Computed values

Calculations on the (100) surface plane of NbWB [Cmcm] (film thickness 8.1 Å) with DFT-HSE06 yield an electron work function of 4.20 eV.

With DFT (LDA), we obtain for the (110) surface plane of MoCo2Al [P4/mmm] (film thickness 3.8 Å) an electron work function of 4.81 eV.